DFT results

| Formula | System | experiment | Theory | Remark | Result |
|---|---|---|---|---|---|
| amorphous SiO$_2$ surface with an OH density of 4.1 nm⁻² | reaction O-H* + Ru(tmm)(CO)3 → O-Ru(CO)3(tmm·H)* (Ru(tmm)(CO)3 = tricarbonyl(trimethylenemethane)ruthenium) at a full inhibitor layer of 1,3-dimethylimidazol-2-ylidene (bound by IMe + H* → C5H9N2*; 0.7 per nm²), A = 1.45 nm², P = 10 Pa | - | transition-state theory on r²SCAN+rVV10 | not checked against measurements; one patch of a glass that a learned potential made; the product can fall back, so it assumes a further step that takes 1 s; the slab has a lower form; with estimated vibrations | log10 of the net turnover frequency in s⁻¹ at 150 °C, neglecting competing reactions -9.2; log10 of the net turnover frequency in s⁻¹ at 250 °C, neglecting competing reactions -10.2; log10 of the net turnover frequency in s⁻¹ at 350 °C, neglecting competing reactions -10.8 |
| low-density amorphous structure of InGaZnO$_4$ at 5.24 grams per cubic centimetre | Zn atom (neighbours O at 1.84, 1.90 and 1.96 Å; nearest metal In at 2.83 Å; 2.94 Å from the defect) at an O vacancy (charge +2; the missing O was bonded to 1 In, 1 Ga and 1 Zn; nearest metals In at 2.6 Å, Zn at 2.9 Å and Zn at 3.4 Å) | - | HSE06 on r²SCAN geometries | such values missed their lab check; a learned potential made the glass; includes a lasting rearrangement of the glass | ⁶⁷Zn quadrupole coupling constant (C_Q) 50.1 MHz; asymmetry parameter η of the electric field gradient tensor 0.60 |
| layer of N atoms adsorbed on Sc/Si-terminated ScSi(010) (lattice constants c < a < b) | surface cell area 1.16 nm² | - | RPBE//rev-vdW-DF2 | not checked against measurements | mean formation energy per adsorbate at 0.9 per nm², against N$_2$(g) -0.51 eV |
| beta-Si$_3$N$_4$ | H$_\text{i}$-H$_\text{i}$ associate, minimum-energy configuration at every charge state | - | r2SCAN | the pair may not be bound; not checked against measurements | lowest of the three principal elastic dipole components, charge +2, Fermi level pinned to the VBM (positive = lattice dilation) 4.0 eV; second-largest principal value of the elastic dipole tensor P$_{ij}$ at q = +2 with the Fermi level at the valence band edge (positive sign for expansion) 9.0 eV; highest principal component of the elastic dipole tensor, P$_{max}$ (charge state +2, Fermi level at the valence band maximum, positive for expansion of the host) 9.0 eV |
| a-InGaZnO (In:Ga:Zn = 1:2:1) | O atom (bonded to 2 Ga and 1 Zn; 2.94 Å from the defect) at an O vacancy holding one H (charge +1; as H on metal; the missing O was bonded to 3 Ga; nearest metals Ga at 1.7 Å, Ga at 2.7 Å, Zn at 3.2 Å, Ga at 3.3 Å and Zn at 3.5 Å) | - | r2SCAN | such values missed their lab check; a learned potential made the glass | ¹⁷O quadrupolar coupling constant C_Q -5.14 MHz; asymmetry parameter η of the electric field gradient tensor 0.74 |
| electron-impact fragmentation of HNSi gas into the anion NH⁻ and the atomic cation Si⁺ | parent molecule: iminosilylene | - | r²SCAN-D4//ωB97X-D3(BJ) | not checked against measurements | thermochemical threshold E$_{th}$(0 K) 14.30 eV |
| adsorbed TaCl$_5$ on bare Cu(111) | non-dissociative adsorption, θ = 1.14 nm⁻² | - | r²SCAN+rVV10 | this method missed its lab check | adsorption energy, negative when adsorption is favourable -1.60 eV |
| Cl-atom loss on electron ionization of gaseous ScCl$_2$(NCO) (products: ScCl(NCO)⁺ + Cl + 2 e⁻) | - | - | r²SCAN-D4//ωB97X-D3(BJ) | not checked against measurements | thermochemical threshold E$_{th}$(0 K) 12.03 eV |
| heavily doped InP (F-43m) with 1.56% substitution of In by Si ([Si] = 3.1×10²⁰ cm⁻³) | periodic dopant array, charge state q = 0, cell fixed to the undoped r2SCAN+rVV10 lattice, no SOC | - | LAK on r²SCAN geometries | not checked against measurements | carrier group velocity at the Fermi surface divided by that of the pristine host band, corrected for the array's zone folding 0.93; spectral weight retained by the unfolded band at E$_F$ 87 %; fraction of the band's weight on silicon at the Fermi surface 3.7 %; host band weight on the substitution site before doping (at the Fermi surface) 0.9 % |
| the gas-phase reaction La(thd)3 → La(thd)2 + thd | thd: 2,2,6,6-tetramethyl-3,5-heptanedionato | - | a collision-limit estimate on PBE0-D3(BJ) | not checked against measurements; the functionals disagree widely | upper bound on log10(k∞/s⁻¹) at 200 °C -32.5; upper bound on log10(k∞/s⁻¹) at 300 °C -22.9; upper bound on log10(k∞/s⁻¹) at 400 °C -16.2 |
| Ge | Ag$_\text{Ge}$ defect, spin state with total moment 2 μB for defect charge -1 and 1 μB for defect charge -2 | Ge (Fd-3m): defect level below the conduction band 0.261 eV (single crystal, for Ag, acceptor, -/2-, substitutional, ionization enthalpy corrected for capture activation, DLTS), defect level below the conduction band 0.29 eV (for Ag, second acceptor, -/2-, substitutional) | r2SCAN | the spin is unsure; this method missed its lab check | ε(-1/-2) − E$_v$ 0.44 eV; E$_c$ − ε(-1/-2) 0.00 eV |
| the reaction CH2NH2* → CH2* + NH2* on Si-terminated CoSi2(111) | - | - | harmonic transition-state theory on RPBE//rev-vdW-DF2 | - | log10 k$_{fwd}$ (s⁻¹) at 200 °C 7.7; log10 k$_{fwd}$ (s⁻¹) at 300 °C 8.8; log10 k$_{fwd}$ (s⁻¹) at 400 °C 9.5; lg(k$_{rev}$/s⁻¹) at 300 °C, site-normalised, unit coverages 0.7 |